DFT results

a single P-for-Ti substitution 4.0 Å under the terminating Al plane of Al₃Ti(110) (P moves off-site on relaxation) was studied in rev-vdW-DF2, where its vertical offset of P above the highest atoms of the clean substrate equals -2.38 angstrom, its P off-centering distance equals 1.64 angstrom, its d_min(P–Al) equals 2.43 angstrom, its d_min(P–Ti) equals 2.82 angstrom, its Bader net atomic charge Q(P) equals -1.79 e and its largest shift in a host atom's position equals 1.15 angstrom.
An O atom (bonded to 1 In and 3 Zn; 3.72 Å from the defect) at interstitial H (charge -1; as a hydroxyl; nearest metals Ga at 2.3 Å, Zn at 2.5 Å, Zn at 2.5 Å, Zn at 2.5 Å and Ga at 2.6 Å) in a-InGaZnO (In:Ga:Zn = 4:2:3) was studied in LAK on r²SCAN geometries (remark: such values missed their lab check; a learned potential made the glass; it may ionize in a larger cell; metals trap two of the electrons, and in HSE06 such forms are almost never as stable as charge +1), where its ¹⁷O NMR quadrupolar coupling parameter C_Q equals -2.51 MHz.
A C atom (in C5O5W; bonded to O and W, and to 3 W of the surface; C-O 1.29 Å, C-W 2.12 Å, C-surface W 2.22 to 2.43 Å) of reacted W(CO)6 (split into C5O5W (on W) and CO (on W)) on bare W(110) surface (coverage = 0.88/nm2) was studied in r²SCAN+rVV10 (remark: other products may be lower), where its height h above the top non-H atom of the adsorbate-free slab equals 1.6 angstrom.
Within ωB97X-D3(BJ), gaseous AsH2(NHtBu) (name: (tert-butylamino)arsine) is found to have a zero-point vibrational energy (ZPVE) of 4.241 eV.
Within ωB97M-V/SMD//B3LYP-D4, the aqueous cleavage of the Sn-O bond of Sn(OH)3-OSn(OH)2CH3 (a cluster model of a tin-oxo resist) by acid hydrolysis with H3O⁺ (hydrolytic pathway, 1 M etchant, 3 added explicit waters) (remark: this method missed its lab check; includes the metal's uptake of water; the metal may hold too few waters; forms with a further bridge, which can be much lower, were left out) is found to have a G_rel of the reactant complex (RC) at 25 °C, with the infinitely separated reactants set to zero of -58.6 kJ mol⁻¹, a ΔG(separated reactants → TS) at 25 °C for Sn–O rupture of 1.4 kJ mol⁻¹ and a ΔG of the product complex vs. separated reactants (25 °C) of -39.5 kJ mol⁻¹.
Within B2GP-PLYP-D3(BJ)//ωB97X-D3(BJ), Cl⁻ production by DEA to gas-phase AlCl(OH) with Al(OH) as the neutral fragment (remark: not checked against measurements) is found to have a thermodynamic threshold energy at 0 K of -0.52 eV.
Within r²SCAN + T-matrix and Boltzmann transport, Cr on Si's site in 3C-SiC (F-43m) (charge +2, no free-carrier scattering, 1e20 defects/cm³) (remark: this method missed its lab check on dopants that give free carriers; the defect's scattering is probably a little low) is found to have a mean defect scattering rate of 2 THz phonons of 0.17 ns⁻¹, a mean defect scattering rate of 3 THz phonons of 0.92 ns⁻¹, a mean defect scattering rate of 4 THz phonons of 3.2 ns⁻¹, a mean defect scattering rate of 6 THz phonons of 27 ns⁻¹, a mean defect scattering rate of 8 THz phonons of 130 ns⁻¹ and a mean defect scattering rate of 12 THz phonons of 93 ns⁻¹.
Within CCSD(T)//ωB97X-D3(BJ), the gas-phase dissociative electron attachment e⁻ + MoOF2 → MoF2 + O⁻ (remark: not checked against measurements; some of this molecule's thresholds have a large triples correction) is found to have a thermodynamic threshold energy at 0 K of 5.48 eV.